Task: estimate the DD-RSH-CAM result for Cr on the Pb site (Cr_Pb) in B1 lead(II) sulfide.
Answer: nearest-neighbour distance d_NN of Cr (neighbour: S), charge 0 2.59 Å and displacement of Cr from the lattice site in charge state 0 0.00 Å